- (101) surface of α-cristobalite SiO2 with a single-silanol density of 4.9 nm⁻², C atom (bonded to 2 H, O and C; one of 4 alike) of intact adsorbed Ti(OEt)4, coverage 0.61 per nm²: r2SCAN ΔSCF on r2SCAN+rVV10 geometries (remark: not checked against measurements) core-level C 1s binding-energy shift (relative to C bonded to 2 H, O and C in gaseous Ti(OEt)4) -0.46 eV, initial-state part of the C 1s shift (relative to C bonded to 2 H, O and C in gaseous Ti(OEt)4) 0.27 eV, final-state (screening) part of the C 1s shift (relative to C bonded to 2 H, O and C in gaseous Ti(OEt)4) -0.73 eV